Calculated properties

formula; symmetry; theory; result
Sc4MgPdGa2; R-3m; DFT (r2SCAN); volume 19.3 Å³/atom
Nb5Rh6Pd; Immm, no. 71; DFT (r2SCAN); "width of hyperbolic range 0.00 eV; mean interband ε2 from 800 to 2500 nm 68"
Cu2CdCl4; P-42m, no. 111; DFT (r2SCAN); "mean Bader charge (Cu) 0.65 e; mean Bader charge (Cd) 1.16 e; mean Bader charge (Cl) -0.61 e"
Li2O; P42/mnm; r2SCAN shifted to the HSE06 gap; "onset of direct absorption at 1 per μm 5.40 eV; computed onset above band gap 0.19 eV; onset of direct absorption at 10 per μm 5.96 eV; direct absorption at 589 nm 0.00 per μm; efficiency of an ideal solar cell 0.5 μm thick by direct absorption 0.0 %"
Sr2MnPt7P3; I-4m2, no. 119; DFT (r2SCAN); "magnetisation 0.25 T; spin polarisation at Fermi level 10 %"
YSc2Al; P4/mmm, no. 123; DFT (r2SCAN); "mean Bader basin volume (Y) 20.2 Å³; mean Bader basin volume (Sc) 18.5 Å³; mean Bader basin volume (Al) 37.9 Å³"
SrGeP2; I-42d, no. 122; r2SCAN shifted to the HSE06 gap; "computed onset above band gap 1.02 eV; onset of direct absorption at 10 per μm 2.69 eV; direct absorption at 589 nm 0.025 per μm; efficiency of an ideal solar cell 0.5 μm thick by direct absorption 8.0 %"
InIrSe3; P3; DFT (r2SCAN); "energy above hull 81 meV/atom; cohesive energy 3.87 eV/atom; density 7.56 g/cm³; formation energy with spin-orbit coupling -0.449 eV/atom"
LaZrIr2Al; I-4m2, no. 119; DFT (r2SCAN); "quadrupole coupling size (Zr) 26.3 MHz; highest NQR line (Zr) 7.89 MHz; field gradient Vzz (Al) 0.25 ×10²¹ V/m²; field gradient's asymmetry (Al) 0.00; quadrupole coupling size (Al) 0.892 MHz; highest NQR line (Al) 0.268 MHz"
CoAm2(SO4)2(TeO3)2; P-1, no. 2; hybrid DFT (HSE06); "sizes of the largest moments within atomic spheres (Am) 5.46 μB; sizes of the largest moments within atomic spheres (Co) 2.63 μB"
Ho5Mg24; I-43m, no. 217; DFT (r2SCAN); "interband ε2 (3 eV) 8.2; interband ε2 (5 eV) 2.7"
SrTi3(BO3)4; C2; r2SCAN+U; "electrons per atom (filled shells, Ti 3d) 2.0; band centre from the valence band top (filled shells, Ti 3d) -4.33 eV; electrons per atom (filled shells, B 2p) 1.0; band centre from the valence band top (filled shells, B 2p) -7.07 eV; electrons per atom (filled shells, O 2p) 5.0; band centre from the valence band top (filled shells, O 2p) -5.41 eV"
Ca2Mn7P4; Pmn21, no. 31; DFT (r2SCAN); "mean Bader charge (Ca) 1.37 e; mean Bader charge (Mn) 0.47 e; mean Bader charge (P) -1.51 e"
LiAg2SbCl6; R3, no. 146; DFT (r2SCAN); r2SCAN gap without the coupling 3.34 eV
Ca2Au3Si; Cm, no. 8; DFT (r2SCAN); mean interband ε2 from 800 to 2500 nm 29
LaY2Ir9; R-3m, no. 166; DFT (r2SCAN); volume 17.8 Å³/atom
Ag2PbCuF8; P-1; DFT (r2SCAN); "electron mass (at 17° from [1−10]) 1.3 m_e; electron mass (at 14° from [11−1]) 2.2 m_e; electron mass (at 3° from [101]) 49 m_e"
Ta2NbAu; Cmmm, no. 65; DFT (r2SCAN); "quadrupole coupling size (Nb) 25.8 MHz; highest NQR line (Nb) 4.29 MHz"
Nb4FeRu5; C2/m, no. 12; DFT (r2SCAN); states at the Fermi level 0.48 per eV per atom
Tl2MnTe2; Ibam, no. 72; r2SCAN + SOC; "magnetic anisotropy constant 0.19 MJ/m³; magnetic anisotropy energy 0.20 meV per magnetic atom"
ordered Ta0.5Nb0.5Se2; P-6m2, no. 187; r2SCAN+rVV10; "electron mass (in the ab plane) 1.7 m_e; electron mass (along c) 8.9 m_e"
C13H14N3O4P; C2; r2SCAN+rVV10 shifted to the HSE06 gap; "refractive index at long wavelengths 1.84; electronic permittivity 3.37; refractive index at 589 nm 1.92; birefringence at long wavelengths 0.503; birefringence at 589 nm 0.627; Abbe number 11"
V3WTe7Se; R3m, no. 160; r2SCAN+rVV10; spin polarisation of current 92 %
Ba3Sr3Ag2Zn; Amm2, no. 38; DFT (r2SCAN); "states at the Fermi level per eV per atom of its element (Ba 5d) 1.07; states at the Fermi level per eV per atom of its element (Sr 4d) 0.73; states at the Fermi level per eV per atom of its element (Ag 4d) 0.025; states at the Fermi level per eV per atom of its element (Zn 3d) 0.006"